Compound & Functional & Remark & Result \\
\hline
P2/c InNbO$_4$(010)/C2/c Nb$_2$O$_5$(111) stack & r2SCAN+rVV10 & - & work of separation (WoS) 0.922 J m⁻²; d$_{min}$ (film–substrate) 2.11 angstrom; interface dipole Δ -0.181 eV \\
F$\bar{4}$3m GaSb(110)/P4$_2$/mnm GeO$_2$(110) stack & r2SCAN+rVV10 & - & work of separation (WoS) 1.08 J m⁻²; d$_{min}$ (film–substrate) 1.98 angstrom; interface dipole Δ -1.16 eV \\
P$\bar{3}$m1 TiTe$_2$(0001)/Fm$\bar{3}$m LiF(100) stack & r2SCAN+rVV10 & this method failed a lab check: work of separation & work of separation (WoS) 0.225 J m⁻² \\
stack of two InGeTe$_3$ monolayers & r2SCAN+rVV10 & this method failed a lab check: work of separation & reversible work of separation per unit interface area 0.262 J m⁻² \\
F$\bar{4}$3m AlSb(110)/Pnma BaCeO$_3$(010) stack, fit 4 & r2SCAN+rVV10 & - & work of separation (WoS) 0.948 J m⁻²; d$_{min}$ (film–substrate) 1.76 angstrom; interface dipole Δ 2.61 eV \\
Cmce BaB$_2$Se$_6$(001)/P$\bar{4}$3m Cu$_3$TaTe$_4$(100) stack & r2SCAN+rVV10 & - & work of separation (WoS) 0.435 J m⁻²; d$_{min}$ (film–substrate) 2.31 angstrom; interface dipole Δ 0.00529 eV \\
Pm$\bar{3}$m K$_3$AuO(110)/P6$_3$mc MgTe(11$\bar{2}$0) stack & r2SCAN+rVV10 & - & work of separation (WoS) 0.489 J m⁻²; d$_{min}$ (film–substrate) 1.85 angstrom; interface dipole Δ -2.09 eV \\
Fm$\bar{3}$m BaSe(100)/Fm$\bar{3}$m SrTe(100) stack & r2SCAN+rVV10 & - & work of separation (WoS) 0.855 J m⁻²; d$_{min}$ (film–substrate) 3.22 angstrom; interface dipole Δ -0.677 eV \\
Cmcm NbB(010)/Pbam Ca$_2$SnO$_4$(010) stack, fit 4 & r2SCAN+rVV10 & this method failed a lab check: work of separation & work of separation (WoS) 3.48 J m⁻² \\
Fd$\bar{3}$m LaMg$_2$(110)/F$\bar{4}$3m BeS(110) stack & r2SCAN+rVV10 & this method failed a lab check: work of separation & work of separation (WoS) 1.02 J m⁻² \\
P6$_3$/mmc Hf$_3$Al$_3$C$_5$(0001)/P6$_3$/mmc Tl(10$\bar{1}$0) stack & r2SCAN+rVV10 & - & work of separation (WoS) 1.53 J m⁻²; d$_{min}$ (film–substrate) 2.74 angstrom; contact potential across the interface -0.543 eV \\
P6$_3$/mmc BN(0001)/Pmc2$_1$ ScAlN$_2$(010) [wurtzite (10-10)] stack & r2SCAN+rVV10 & - & work of separation (WoS) 0.668 J m⁻²; d$_{min}$ (film–substrate) 1.62 angstrom; interface dipole Δ 0.288 eV \\
Im$\bar{3}$m Na(111)/I4/mcm Ta$_2$Si(112) stack & r2SCAN+rVV10 & - & work of separation (WoS) 1.36 J m⁻²; d$_{min}$ (film–substrate) 2.89 angstrom; contact potential across the interface -1.46 eV \\
Im$\bar{3}$m W(100)/Pca2$_1$ ZrO$_2$(100) stack & r2SCAN+rVV10 & this method failed a lab check: work of separation & work of separation (WoS) 2.78 J m⁻² \\
Ta(110) on top of LiCl(001) & r2SCAN+rVV10 & this method failed a lab check: a work of adhesion's change between two substrates & interfacial cleavage energy 0.460 J m⁻²; interfacial work of adhesion (bounded above by 2γ of the metal) 0.455 J m⁻²; wetting angle 147 ° \\
P6$_3$/mmc Os(0001)/P4/mmm MnGa(001) stack, fit 3 & r2SCAN+rVV10 & - & work of separation (WoS) 4.90 J m⁻²; d$_{min}$ (film–substrate) 2.52 angstrom \\
Pm-3m RbGeI3(110) on P63/mmc MoSe2(0001) & r2SCAN+rVV10 & - & work of separation (WoS) 0.157 J m⁻²; d$_{min}$ (film–substrate) 3.65 angstrom; interface dipole Δ -0.118 eV \\
P42/mnm IrO2(110) on F-43m YPtSb(110) & r2SCAN+rVV10 & this method failed a lab check: work of separation & work of separation (WoS) 2.89 J m⁻² \\
Pnma SnS(100) on Cmcm BaCu4S3(011) & r2SCAN+rVV10 & - & work of separation (WoS) 0.544 J m⁻²; d$_{min}$ (film–substrate) 2.29 angstrom; interface dipole Δ -0.275 eV \\
Im$\bar{3}$m Li(100)/Pnma Pt$_2$Ge$_3$(201) stack & r2SCAN+rVV10 & - & work of separation (WoS) 2.22 J m⁻²; d$_{min}$ (film–substrate) 2.44 angstrom; contact potential across the interface -1.66 eV \\
P6$_3$/mmc Ti$_3$Al(10$\bar{1}$0)/F$\bar{4}$3m AlSb(110) stack & r2SCAN+rVV10 & this method failed a lab check: work of separation & work of separation (WoS) 2.14 J m⁻² \\
R$\bar{3}$m Bi$_2$Se$_3$(0001)/Fm$\bar{3}$m K$_2$Se(111) stack & r2SCAN+rVV10 & - & work of separation (WoS) 0.232 J m⁻²; d$_{min}$ (film–substrate) 3.27 angstrom; interface dipole Δ 1.07 eV \\
P2/c ScTaO4(010) on Pna21 MgSiN2(010) & r2SCAN+rVV10 & - & work of separation (WoS) 2.84 J m⁻²; d$_{min}$ (film–substrate) 1.68 angstrom; interface dipole Δ 0.493 eV \\
R$\bar{3}$m As(0001)/R$\bar{3}$m Bi$_3$Se$_4$(0001) stack & r2SCAN+rVV10 & - & work of separation (WoS) 0.261 J m⁻²; d$_{min}$ (film–substrate) 3.48 angstrom; contact potential across the interface -0.307 eV \\